Computed values

| Formula | Symmetry | Case | Theory | Remark | Result |
|---|---|---|---|---|---|
| tetragonal germanium(IV) oxide | - | iridium atom occupying a germanium lattice site | HSE06 | spin-orbit coupling matters here, and is left out; less sure for a partly filled d or f shell; the host's gap may be too narrow | (0/1+) defect level above the top of the valence band 1.43 eV; (0/1+) defect level below the bottom of the conduction band 2.34 eV; (1−/0) defect level above the top of the valence band 2.81 eV; (1−/0) defect level below the bottom of the conduction band 0.97 eV |
| clean Cu(111) surface | - | N atom (bonded to H and 2 C, and to Cu of the surface) of intact adsorbed HNEtMe, surface coverage 1.14 nm⁻² | r2SCAN+rVV10 | - | bonded N–H distance 1.02 angstrom; minimum N–C bond length 1.47 angstrom; longest N-C bond distance 1.48 angstrom; adsorbate–substrate bond distance d(N–Cu) 2.13 angstrom; height h above the top non-H atom of the adsorbate-free slab 2.3 angstrom |
| product complex of the gas-phase protolysis Hf(N(CH3)2)4 + H2O2 → Hf(N(CH3)2)3(OOH) + HN(CH3)2 | - | spin-zero state | ωB97X-D3(BJ) | - | length of the Hf–N bond that is cleaved in the reaction 2.47 angstrom; Mayer bond order (MBO) of the Hf–N bond cleaved during the reaction 0.30; length of the H–O bond that is cleaved in the reaction 2.91 angstrom; Mayer bond order (MBO) of the H–O bond cleaved during the reaction 0.00; Hf–O separation for the bond created by the reaction 2.08 angstrom; Hf-O MBO (bond formed on reaction) 1.10 |
| vacuum-separated Hf0.5Zr0.5O2 (101) slab containing 8 cation planes and constructed from the non-centrosymmetric orthorhombic structure (space group Pca2_1) | - | [001] polar axis, Hf and Zr on alternating atomic planes, adsorption of 4 H2O per face plus transfer of 1 H⁺ from the positive to the negative face in each 37 Å² cell | r2SCAN+rVV10 | not checked against measurements; the bare film is only metastable | reaction energy per cell of the bare film taking up H2O (negative when exothermic) -12.449 eV |
| [Ce(H2O)8]³⁺(aq) + C4H5NO4²⁻(aq) ⇌ [Ce(C4H5NO4)(H2O)6]⁺(aq) + 2 H2O | - | ligand, in any protonation state: L-aspartate | r2SCAN-D4/SMD//B3LYP-D4 with no outer waters | the same calculation in ωB97M-V/SMD missed its lab check; the method's mean absolute error on like measurements is 10.1 log units; Ce's f orbital was held fixed, which can move it by several kJ/mol | log₁₀ K_bind (25 °C) 17.3 |
| orthorhombic (Pca2_1) Hf0.5Zr0.5O2(001) ferroelectric capacitor with W(110) electrodes at zero bias | - | 8 cation planes thick, ordered alloy, bcc W strained to fit the film, abrupt single-domain model, polarization counted from cubic fluorite, with Mo in place of all the outermost cations and 1 O added for each outermost cation at its top interface, polarized away from the top interface | TASK on r2SCAN+rVV10 geometries | not checked against measurements; sensitive to spin | n-type Schottky barrier shift at the top interface with respect to the stoichiometric case 0.76 eV |
| cubic yttrium sesquioxide | Ia-3, cubic | zirconium–germanium defect pair (Zr_Y–Ge_Y), charge +1, spin 1/2, on the Y site with 6 O at a mean 2.28 Å and the Y site with 6 O at a mean 2.28 Å, about C1 symmetry, nucleus: O with 1 Zr at 2.00 Å and 2 Y at 2.21 to 2.30 Å, 3.04 Å from the atom with the most spin | DD-PBE0 on HSE06 geometries | this charge is never the stable one | isotropic ¹⁷O HFCC -30.1 MHz; ¹⁷O dipolar hyperfine coupling T (A∥ = a_iso + 2T) -5.90 MHz; local spin population from Voronoi analysis 0.054 electrons |
| gaseous GeCl2(OMe) | - | name: dichloro(methoxo)germanium | binary-encounter-Bethe (BEB) theory on G0W0 levels//ωB97X-D3(BJ) | not checked against measurements | total electron impact ionisation cross-section at 70 eV 14.6 Å²; total electron impact ionisation cross-section at 100 eV 14.1 Å²; total electron impact ionisation cross-section at 200 eV 11.1 Å²; total electron impact ionisation cross-section at 500 eV 6.41 Å²; total electron impact ionisation cross-section at 1000 eV 3.86 Å² |
| splitting of chemisorbed SiI3CH3 into adsorbed SiI2CH3 and an iodine adatom on Si-terminated Mo5Si3(110) | - | - | harmonic transition-state theory on r2SCAN+rVV10//rev-vdW-DF2 | the same calculation in rev-vdW-DF2 missed its lab check on barriers; DFT didn't follow the whole path | log10 kf(200 °C) in s⁻¹ 10.5; log10 kf(300 °C) in s⁻¹ 10.9; log10 kf(400 °C) in s⁻¹ 11.2; common logarithm of the rate constant of the back reaction in s⁻¹ per site, at 300 °C and unit coverages -4.0; log10 of the reactive sticking probability at 300 °C -0.1 |
| Ru(0001)-(1×1)-H with H in all fcc hollows | - | O atom (in C8H21HfO4; bonded to H, C and Hf) of reacted Hf(OEt)4 (turned into C8H21HfO4 (with H from the slab, on Ru)), surface coverage 0.63 nm⁻² | r2SCAN ΔSCF on r2SCAN+rVV10 geometries | its lab check passed, but had no case like this; other products may be lower | binding energy of the O 1s photoemission line (zero at the Fermi level, calibrated using one measured line) 533.22 eV |
| monoclinic Al7 B1 N8 | Cm, monoclinic | platinum interstitial defect, ordered alloy, elemental reference states for all atomic chemical potentials | rev-vdW-DF2 with HSE06 band edges | a lower state may be missing; not checked against measurements | midgap formation energy 3.67 eV; preferred defect charge q with the electron chemical potential at mid-gap 0.00 e |
| amorphous SiO_x network with stoichiometry x = 1.75 (represented by Si40O70) | - | reaction Si-Si + NH3 → Si-NH2 + H-Si of one molecule with one Si-Si bond, for a typical Si–Si bond of 2.35 Å, with 3 O and 1 Si neighbors on the attacked atom and 3 O and 1 Si on the leaving atom, whose other bonds make angles of 102°, 103° and 132° with this bond | r2SCAN+rVV10 | the glass is a bond-switching model; other bonds change too | transition-state ΔZPE with respect to the free molecule and the bare glass -0.03 eV; change in zero-point energy on reaction (from the free molecule and the empty glass) 0.12 eV |